DFT results

Calculations on SnMg2Se4 (I-42m) with SG4 (remark: without LO-TO splitting) yield a maximum zone-center phonon frequency (no LO-TO splitting) of 276 cm⁻¹.